Calculated properties

Formula & Space group & Case & Theory & Remark & Lattice thermal conductivity reduction at 300 K [%] & Defect-induced thermal resistivity at 300 K [m K/kW] \\
\hline
wurtzite ZnO & P63mc & Cu on Zn's site, charge +1, 2 unpaired electrons, no free-carrier scattering, 1e20 defects/cm³, averaged over directions & r²SCAN + T-matrix and Boltzmann transport & this method missed its lab check on dopants that give free carriers; the defect's scattering is probably a little low; leaves out scattering by the defect's spin or reorientation; the change in the bonds probably reaches beyond the atoms calculated; sensitive to a small gap between the defect's levels & 18 & 4.6 \\